1. Sn₂GePb (space group Pmm2): PBE+D3(BJ) E_form 0.16 eV per atom